Calculated properties

Ge2Sr7Te3 (10-1) in No. 12 by r2SCAN+rVV10 -> γ_surf 0.5 J/m²
Ca2PbY2O4(BO3)2 in P21/c, (102) surface by r²SCAN -> γ_surf 1.0 J/m²
K5O3Sn (001) in No. 12 by r2SCAN+rVV10 -> γ_surf 0.1 J/m²
As2OY3 (210) in No. 129 by r²SCAN -> γ_surf 0.9 J/m²
GeLuSe3 (101) in No. 14 by r2SCAN+D4 -> γ_surf 0.2 J/m²
Sr2Pd6Si in R-3m, (0001) surface by r²SCAN -> γ_surf 1.1 J/m²
Al2Te3 (010) in No. 36 by r²SCAN -> γ_surf 0.3 J/m²
Rh2Si3Te3 (10-14) in No. 148 by r2SCAN+rVV10 -> γ_surf 1.1 J/m²
PdGe2Te2I2Br2 in P-3m1, (0001) surface by r2SCAN+rVV10 -> γ_surf 0.1 J/m²
AlHfO6Ta (101) in No. 60 by r²SCAN -> γ_surf 1.4 J/m²
Be2SiC2 in P42/nmc, (203) surface by r²SCAN -> γ_surf 1.9 J/m²
Cs2MgSn in Cmcm, (100) surface by r²SCAN -> γ_surf 0.2 J/m²
Al2MgO4 spinel (100) by r²SCAN (remark: may be polar) -> γ_surf 2.5 J/m²; vs observed: Al2MgO4 (spinel, Fd-3m): mean surface energy = 1.8 J/m² (surface enthalpy, derived indirectly, oxide melt solution calorimetry)
Ca2SF2 in P-3m1, (01-13) surface by r²SCAN -> γ_surf 0.6 J/m²
Al3Ge2Ru (110) in No. 60 by r²SCAN -> γ_surf 1.2 J/m²
B6Ni20Sn3 (100) in No. 225, non-spin-polarized by r²SCAN -> γ_surf 2.2 J/m²